{"formula": "OsAl", "sg": "Pm-3m", "case": "free-standing 0.45 nm diameter [111] nanowire, 6 atoms per repeat, as Al3Os3", "xc": "r²SCAN", "share of the bulk's bonds lost in the ideal cut (bonds of up to 3.12 Å) [%]": 57, "share of undercoordinated atoms in the ideal cut [%]": 100}